{"formula": "Ba3Sr5Mg", "sg": "Imm2, No. 44", "case": "-0.75% biaxial strain in the (010) plane", "xc": "DFT (PBEsol)", "density of states within about 0.2 eV of the Fermi level [states/eV per atom]": 1.095, "energy relative to the unstrained cell [meV/atom]": 0.316, "mean in-plane stress, positive in tension [GPa]": -0.121}